Calculated properties

Na2MgSnCl6 (sodium magnesium tin chloride) [R3]
functional: GGA-PBEsol
calculated density: 2.691 g cm⁻³
average distance from each atom to its closest neighbor: 2.585 Å
lattice parameter a: 6.856 Å
c-axis lattice parameter: 18.26 Å
average distance from the Mg site to its 6 nearest neighbors: 2.519 Å

Au2CuPbSe4 (gold copper lead selenide) [I-42m]
functional: GGA-PBEsol
calculated density: 8.039 g cm⁻³
average distance from each atom to its closest neighbor: 2.456 Å
lattice parameter a: 5.890 Å
c-axis lattice parameter: 11.68 Å
average distance from the Se site to its 4 nearest neighbors: 2.552 Å